Simulation summary

With HSE06 hybrid DFT, we obtain for Tl2GeO3 [Cmc21] a calculated minimum direct energy gap of 3.57 eV.
With HSE06 hybrid DFT, we obtain for Al₂SiTe [I4̄2d, no. 122] a calculated minimum direct energy gap of 1.59 eV and a calculated SOC-corrected band gap of 1.47 eV.
Calculations on ordered Mg₀.₄Hg₀.₆Se [I4̄m2, no. 119] with HSE06 hybrid DFT yield a calculated minimum direct energy gap of 1.09 eV and a calculated SOC-corrected band gap of 0.98 eV.
With HSE06 hybrid DFT, we obtain for B₉Ba₃O₁₈Y [P6₃/m, no. 176] a calculated minimum direct energy gap of 7.41 eV.